First-principles data

MoTaS3Se (space group P3m1), neutral sulfur vacancy (site 6 of 6), pure-element reservoirs, 36-atom supercell by r2SCAN+D3(BJ) => formation energy 3.08 eV